Simulation summary

We ran DFT-r2SCAN on Gd3GaO6(110) surface in Cmc21 and found that its ionization potential is 5.36 eV.
We ran DFT-r2SCAN on the (100) surface of Ca3Ti2O7 in Cmc21 and found that its ionization potential is 4.63 eV.
We ran DFT-r2SCAN on SrCaZn2As3(111) surface in C2/m and found that its ionization potential is 3.51 eV.
When the (0001) surface of CuSbP2Te6 in R-3 is calculated with r2SCAN+rVV10, the ionization potential is 5.34 eV.
We ran r2SCAN+rVV10 on La2GaN3(10-1) surface in C2/c and found that its ionization potential is 3.41 eV.
When La(CN2)Cl(001) surface in P21/m is calculated with r2SCAN+rVV10, the ionization potential is 5.92 eV.
When the (001) surface of CsHg2Bi in Pnma is calculated with DFT-r2SCAN, the ionization potential is 2.43 eV.
We ran DFT-r2SCAN on Na2ZnGeO4(010) surface in Pc and found that its ionization potential is 5.66 eV.
We ran DFT-r2SCAN on Ca3Al2N4(011) surface in P212121 and found that its ionization potential is 3.04 eV.
When the (100) surface of PbPo in Fm-3m is calculated with DFT-r2SCAN, the ionization potential is 4.62 eV.
When the (100) surface of Sr2Ru3O8 in C2/m is calculated with DFT-r2SCAN, the ionization potential is 1.72 eV.
When ZrTi2O6(10-11) surface in P-31m is calculated with DFT-r2SCAN, the ionization potential is 7.60 eV.
When PdV2O6(110) surface in P42/mnm is calculated with r2SCAN+U+rVV10, the ionization potential is 6.48 eV.
We ran DFT-r2SCAN on the (110) surface of Nd2Tc2O7 in Fd-3m (remark: 4f levels left out) and found that its ionization potential is 3.86 eV.
We ran DFT-r2SCAN on zircon-type NdVO4(100) surface (remark: 4f levels left out) and found that its ionization potential is 7.39 eV.
When SiTeS(100) surface in P21/c is calculated with r2SCAN+rVV10, the ionization potential is 5.83 eV.
We ran r2SCAN+rVV10 on SrEr2Se4(111) surface in P2/m (remark: 4f levels left out) and found that its ionization potential is 5.40 eV.
When Y3MoO6(11-23) surface in R-3 is calculated with DFT-r2SCAN, the ionization potential is 3.39 eV.
When the (20-1) surface of Ca3V2O8 in C2/m is calculated with DFT-r2SCAN, the ionization potential is 5.51 eV.
We ran DFT-r2SCAN on HfWO4(110) surface in P2/c and found that its ionization potential is 5.13 eV.
We ran DFT-r2SCAN on Na3CaTbMo4O16(001) surface in P-1 (remark: 4f levels left out) and found that its ionization potential is 7.42 eV.
We ran r2SCAN+rVV10 on the (010) surface of La2Ti2O7 in Cmc21 and found that its ionization potential is 6.85 eV.
When zinc-blende AlP(110) surface is calculated with r2SCAN+rVV10, the ionization potential is 5.96 eV.
When Na2O2(011) surface in Immm is calculated with DFT-r2SCAN, the ionization potential is 3.08 eV.